ωB97M-V/SMD//B3LYP-D4 gives the transition state in the aqueous cleavage of the Ge-H bond of GeH2(SiH3)-H (a cluster model of SiGe) by water (helped by NH3) (3 further explicit waters, etchant at 1 mol/L, direct path with no adduct; at this point: Ge-O forms, Ge-H breaks and 2 H transfers) a Wiberg bond order (WBO) of the germanium–hydrogen bond to the leaving group of 0.21, an IAO charge on the central Ge atom of 0.56 e, an IAO charge on the leaving H of -0.34 e and a Wiberg index for the partially formed Ge-O bond of 0.58.